K3RbCl8F4 in No. 139 by rSCAN (remark: doubtful: it includes the strain energy of another functional's geometry) → energy of mixing from RbCl2F and KCl2F in the P4/mmm structure 0.813 meV/atom
KRb3Cl8F4 in I4/mmm by LDA (remark: doubtful: it includes the strain energy of another functional's geometry) → energy of mixing from RbCl2F and KCl2F in the P4/mmm structure 0.273 meV/atom